First-principles data

bixbyite In2O3 (Ia-3), Mg on In's site next to interstitial F, charge -1, spin 1/2, on the In site with 6 O at a mean 2.18 Å, about C1 symmetry, nucleus: In with 5 O at 2.12 to 2.20 Å and 1 F at 2.13 Å, 3.11 Å from the atom with the most spin by DD-PBE0 on HSE06 geometries (remark: a lower, rearranged state exists) → quadrupolar coupling constant CQ of ¹¹⁵In 230 MHz, local spin population from Voronoi analysis -0.002 electrons